First-principles data

BCN [P2/m, No. 10] was studied in r²SCAN, where its net magnetization equals 0.0 Bohr magnetons per atom.